Simulation summary

Within PBEsol, Sr2CaF6 (space group Immm) (at 10 GPa) is found to have a longest F bond length in the first coordination shell of 2.899 Å and a ΔV/V_0 of -9.761 %. Within PBEsol, ordered Na0.5Li0.5FeF3 (space group Amm2) (under uniaxial strain of +0.5% in the [100] direction) is found to have a longest F bond length in the first coordination shell of 2.263 Å and a mean ε_trans of -0.175 %. Within PBEsol, Na2CuF4 (space group P21/c) (+0.75% biaxial strain in the (100) plane) is found to have a longest F bond length in the first coordination shell of 1.926 Å and a strain component in the direction normal to (100) of -0.617 %. CsCdF2I (space group Pmmm) (+0.5% biaxial strain parallel to (001)) was studied in PBE, where its longest F bond length in the first coordination shell equals 2.311 Å and its strain component in the direction normal to (001) equals -0.432 %. Within PBEsol, LiAgF2 (space group Cm) (under uniaxial strain of -2.4% in the [100] direction) is found to have a longest F bond length in the first coordination shell of 2.060 Å and a mean ε_trans of 1.100 %. ordered Cd0.5Zn0.5F2 (space group Cmmm) was studied in PBEsol, where its longest F bond length in the first coordination shell equals 2.230 Å. Ag5F3I2 (space group Immm) (3 GPa) was studied in PBE+D3(BJ), where its longest F bond length in the first coordination shell equals 2.654 Å and its ΔV/V_0 equals -4.925 %. Within rev-vdW-DF2, Cd2ZnF6 (space group Immm) (12 GPa) is found to have a longest F bond length in the first coordination shell of 2.789 Å and a ΔV/V_0 of -8.543 %.